NiAs-type ScTe [P63/mmc], +1.5% uniaxial strain along [11-20]; PET-MAD-S 1.6 (machine-learned potential); strain energy per atom 1.073 meV atom⁻¹; uniaxial stress (tension positive) 0.864 GPa
ClHIK [Pm]; r2SCAN meta-GGA; unit-cell parameter a 4.876 Å; unit-cell edge length b 4.657 Å; unit-cell parameter c 6.657 Å; density 2.266 g/cm³; nearest-neighbor distance averaged over all atoms 2.074 Å; β angle of the conventional unit cell 101.1 degrees